WC run on W₂Mo [No. 139], (001)-oriented surface, 14.2 Å film (remark: doubtful: it includes the strain energy of another functional's geometry) finished: surface energy = 4.29 J m⁻²
PET-OMat-S (machine-learned potential) run on Mo₂Co [No. 140], (101)-oriented surface, 3.7 Å film finished: surface energy = 2.80 J m⁻²
PET-MAD-S 1.6 (machine-learned potential) run on NaAlGe [P4/nmm], (100) surface, 8.4 Å film finished: surface energy = 0.62 J m⁻²
EAM (force field) run on Pt₃Pd₂ [No. 12], (001)-oriented surface, 13.1 Å film finished: surface energy = 2.03 J m⁻²